LDA on r²SCAN+rVV10 geometries gives N in place of O at the 180° domain wall on (010) in polar orthorhombic (Pca21) Hf0.5Zr0.5O2 (with the tetragonal pattern reversed and the polar layers in register, which is locally Pbca, cations ordered in planes that alternate along c, at +1% biaxial strain across the polar axis, charge -1, defect at (0.25, 0.75, 0.25) of the non-polar parent's cell, 3-fold O site, one defect per 53 Å² of wall, wall moving with oxygen crossing the cation plane) (remark: not checked against measurements; uncorrected for its images' field, which can attract the wall) a migration barrier for the domain-wall step through the defect, easier direction of 0.770 eV, a ΔE‡ of the domain-wall step through the defect, harder direction of 0.820 eV, an overall DW propagation barrier across the defect site (easier direction) of 0.834 eV and an Ea for domain-wall motion past the defect (overall, hard direction) of 0.863 eV.
r²SCAN on r²SCAN+rVV10 geometries gives Sn-for-Al substitution at the (10-10) 180° domain wall of wurtzite-structure AlN (inversion domain boundary of zigzag IDB* type, charge state +1, wall area per defect 93 Å², wall advancing as a flat plane) (remark: not checked against measurements; uncorrected for its images' field, which can attract the wall) a migration barrier for the domain-wall step through the defect, easier direction of 3.005 eV, a ΔE‡ of the domain-wall step through the defect, harder direction of 3.086 eV, an overall DW propagation barrier across the defect site (easier direction) of 3.219 eV and an Ea for domain-wall motion past the defect (overall, hard direction) of 3.234 eV.
PBEsol on r²SCAN+rVV10 geometries predicts that an O-site vacancy at the (010)-plane 180° domain wall in Pca2₁ orthorhombic Hf0.5Zr0.5O2 (with the tetragonal pattern reversed and the polar layers in register, which is locally Pbca, cations ordered in planes that alternate along c, at +1% biaxial strain across the polar axis, charge 0, defect at (0.25, 0.25, 0.25) of the non-polar parent's cell, 4-fold O site, one defect per 53 Å² of wall, wall moving with oxygen crossing the cation plane) (remark: not checked against measurements) has a migration barrier for the domain-wall step through the defect, easier direction of 0.789 eV, a ΔE‡ of the domain-wall step through the defect, harder direction of 0.799 eV, an overall DW propagation barrier across the defect site (easier direction) of 0.799 eV, an Ea for domain-wall motion past the defect (overall, hard direction) of 0.801 eV and an Eb of the pristine domain wall (same wall area) of 0.762 eV.
HSE06 on r²SCAN+rVV10 geometries predicts that O-for-N substitution at the (21-30) 180° domain wall of wurtzite-structure AlN (IDB* with kinks every 2½ cells, wall stepping by motion of these kinks, +4% biaxial strain perpendicular to the polar axis, charge state +1, one defect per 83 Å² of wall area) (remark: not checked against measurements; uncorrected for its images' field, which can attract the wall) has a migration barrier for the domain-wall step through the defect, easier direction of 0.518 eV, a ΔE‡ of the domain-wall step through the defect, harder direction of 0.518 eV, an overall DW propagation barrier across the defect site (easier direction) of 0.758 eV and an Ea for domain-wall motion past the defect (overall, hard direction) of 0.801 eV.
HSE06 on r²SCAN+rVV10 geometries gives Sc-for-Al substitution at the (11-20) 180° domain wall of wurtzite-structure AlN (armchair inversion domain boundary, defect charge state 0, one defect per 107 Å² of wall area, wall kept planar as it moves) (remark: not checked against measurements) a migration barrier for the domain-wall step through the defect, easier direction of 1.854 eV, a ΔE‡ of the domain-wall step through the defect, harder direction of 1.854 eV, an overall DW propagation barrier across the defect site (easier direction) of 2.087 eV, an Ea for domain-wall motion past the defect (overall, hard direction) of 2.088 eV and an Eb of the pristine domain wall (same wall area) of 2.017 eV.
HSE06 on r²SCAN+rVV10 geometries gives Ga in place of Zr at the 180° domain wall on (010) in polar orthorhombic (Pca21) ZrO2 (with the tetragonal pattern reversed and the polar layers in register, which is locally Pbca, charge -1, defect at (0, 0, 0) of the non-polar parent's cell, one defect per 54 Å² of wall, wall moving with oxygen crossing the cation plane) (remark: not checked against measurements; uncorrected for its images' field, which can attract the wall) a migration barrier for the domain-wall step through the defect, easier direction of 0.701 eV, a ΔE‡ of the domain-wall step through the defect, harder direction of 0.920 eV, an overall DW propagation barrier across the defect site (easier direction) of 1.004 eV and an Ea for domain-wall motion past the defect (overall, hard direction) of 1.008 eV.
PBEsol on r²SCAN+rVV10 geometries predicts that Sc in place of Ga at the 180° domain wall on (10-10) in wurtzite GaN (the zigzag inversion boundary IDB*, charge 0, one defect per 99 Å² of wall, wall moving held flat) (remark: not checked against measurements) has a migration barrier for the domain-wall step through the defect, easier direction of 3.104 eV, a ΔE‡ of the domain-wall step through the defect, harder direction of 3.229 eV, an overall DW propagation barrier across the defect site (easier direction) of 3.425 eV, an Ea for domain-wall motion past the defect (overall, hard direction) of 3.436 eV and an Eb of the pristine domain wall (same wall area) of 3.305 eV.